DFT results

GaMg4Ca [No. 51] was studied in DFT-r2SCAN, where its 400–700 nm absorption cross section per volume of a sphere in water in the small-particle limit equals 11 μm²/μm³ and its 700–1350 nm absorption cross section per volume of a sphere in water in the small-particle limit equals 2.9 μm²/μm³. Within DFT-r2SCAN, In3PtCa2 [No. 194] is found to have a reflectance at 450 nm of 54 %, a reflectance at 550 nm of 56 %, a reflectance at 633 nm of 56 % and a reflectance at 650 nm of 57 %.